First-principles data

| Crystal | Space group | Method | Net moment [μB/atom] |
|---|---|---|---|
| Ta2Hf3Lu2O14 | No. 12 | r2SCAN | 0.0 |
| ReSc4Lu2N8 | No. 12 | r2SCAN | 0.0 |
| InPO4 | No. 74 | r2SCAN | 0.0 |
| ZrTa2AlC2 | P63/mmc | r2SCAN | 0.0 |